DFT results

Q: What does r²SCAN give for a neutral B-on-Ge antisite in Co6BGe2 (P-62m) (27-atom cell)?
A: The average outward displacement of the defect's nearest neighbors is -0.118 Å and the greatest distance moved by any host atom is 0.266 Å.

Task: estimate the r²SCAN result for the v_{Pb}^{×} defect in CsPbF3 (R3c) (30-atom cell).
Answer: average outward displacement of the defect's nearest neighbors 0.379 Å and greatest distance moved by any host atom 0.853 Å

Q: What does r²SCAN give for the Va_{Al}^{×} defect in VIrCoAl (F-43m) (32-atom cell)?
A: The average outward displacement of the defect's nearest neighbors is -0.063 Å and the greatest distance moved by any host atom is 0.104 Å.

Q: What does r²SCAN give for the Zn_{Ru}^{×} defect in Sc4RuZn (P4/mmm) (24-atom cell)?
A: The average outward displacement of the defect's nearest neighbors is 0.050 Å and the greatest distance moved by any host atom is 0.050 Å.

Q: What does r²SCAN give for a neutral Sn vacancy (site 2 of 3) in AuCu5Sn3Bi3 (P3m1) (36-atom cell)?
A: The average outward displacement of the defect's nearest neighbors is 0.022 Å and the greatest distance moved by any host atom is 0.084 Å.

Q: What does r²SCAN give for the v_{Ag}^{×} defect (site 1 of 2) in FeAg2ZnO4 (P2/m) (32-atom cell)?
A: The average outward displacement of the defect's nearest neighbors is 0.083 Å and the greatest distance moved by any host atom is 0.085 Å.

Task: estimate the r²SCAN result for a neutral Sn vacancy in La10Sn3Sb3 (P-62m) (32-atom cell).
Answer: average outward displacement of the defect's nearest neighbors 0.017 Å and greatest distance moved by any host atom 0.132 Å

Task: estimate the r²SCAN result for the v_{B}^{×} defect (site 1 of 2) in GaAlB2P4 (Cm) (32-atom cell).
Answer: average outward displacement of the defect's nearest neighbors 0.034 Å and greatest distance moved by any host atom 0.135 Å

Task: estimate the r²SCAN result for a neutral O vacancy (site 3 of 4) in MgNiP2O7 (C2) (33-atom cell).
Answer: average outward displacement of the defect's nearest neighbors -0.039 Å and greatest distance moved by any host atom 0.603 Å

Task: estimate the r²SCAN result for the v_{Ge}^{×} defect (site 2 of 3) in Y2CuNi3Ge4 (P-4m2) (30-atom cell).
Answer: average outward displacement of the defect's nearest neighbors -0.102 Å and greatest distance moved by any host atom 0.102 Å

Q: What does HSE06 give for the v_{S}^{×} defect (site 4 of 7) in CdZn7S7Se (Pm) (32-atom cell)?
A: The average outward displacement of the defect's nearest neighbors is -0.131 Å and the greatest distance moved by any host atom is 0.632 Å.

Q: What does HSE06 give for the v_{S}^{×} defect (site 6 of 6) in CdHg3Zn2S6 (P3m1) (36-atom cell)?
A: The average outward displacement of the defect's nearest neighbors is 0.019 Å and the greatest distance moved by any host atom is 1.442 Å.

Q: What does r²SCAN give for the Ca_{Ta}^{×} defect (site 2 of 2) in Ca3TaO6 (R-3) (40-atom cell)?
A: The average outward displacement of the defect's nearest neighbors is 0.270 Å and the greatest distance moved by any host atom is 0.315 Å.

Q: What does r²SCAN give for the Hg_{Zn}^{×} defect in Cd2HgZnS4 (Pmm2) (32-atom cell)?
A: The average outward displacement of the defect's nearest neighbors is 0.190 Å and the greatest distance moved by any host atom is 0.203 Å.

Q: What does r²SCAN give for the Ag_{Pt}^{×} defect (4-fold site) in Sr2Pt3AgSn4 (P-4m2) (30-atom cell)?
A: The average outward displacement of the defect's nearest neighbors is 0.119 Å and the greatest distance moved by any host atom is 0.121 Å.

Q: What does r²SCAN give for the v_{As}^{×} defect (site 1 of 2) in Al2AsSb (P3m1) (32-atom cell)?
A: The average outward displacement of the defect's nearest neighbors is -0.191 Å and the greatest distance moved by any host atom is 0.755 Å.

Q: What does r²SCAN give for the Va_{V}^{×} defect in VCr4Al (F-43m) (24-atom cell)?
A: The average outward displacement of the defect's nearest neighbors is 0.004 Å and the greatest distance moved by any host atom is 0.014 Å.

Q: What does r²SCAN give for a neutral Nb vacancy in KSrNb2O6F (Immm) (44-atom cell)?
A: The average outward displacement of the defect's nearest neighbors is -0.273 Å and the greatest distance moved by any host atom is 1.695 Å.

Q: What does GGA-PBEsol give for the v_{Bi}^{×} defect in SrAuBiSe3 (P21/m) (24-atom cell)?
A: The average outward displacement of the defect's nearest neighbors is 0.011 Å and the greatest distance moved by any host atom is 0.516 Å.

Task: estimate the r²SCAN result for a neutral N vacancy in Ti4InBiN2 (P-6m2) (32-atom cell).
Answer: average outward displacement of the defect's nearest neighbors 0.055 Å and greatest distance moved by any host atom 0.078 Å

Q: What does r²SCAN give for the v_{H}^{×} defect in ferroelectric RDP (RbH2PO4) (32-atom cell)?
A: The average outward displacement of the defect's nearest neighbors is 0.075 Å and the greatest distance moved by any host atom is 0.104 Å.

Task: estimate the r²SCAN result for the v_{Cu}^{×} defect in Ag7Cu2 (C2/m) (36-atom cell).
Answer: average outward displacement of the defect's nearest neighbors -0.041 Å and greatest distance moved by any host atom 0.070 Å

Task: estimate the r²SCAN result for the Ti_{In}^{×} defect in Ti6InBi (Pm-3) (32-atom cell).
Answer: average outward displacement of the defect's nearest neighbors -0.106 Å and greatest distance moved by any host atom 0.122 Å

Task: estimate the r²SCAN result for the Ru_{Al}^{×} defect (next to 8 Al, 4 Co, 1 Cu and 1 Ru) in RuCo3CuAl3 (P4mm) (32-atom cell).
Answer: average outward displacement of the defect's nearest neighbors 0.000 Å and greatest distance moved by any host atom 0.141 Å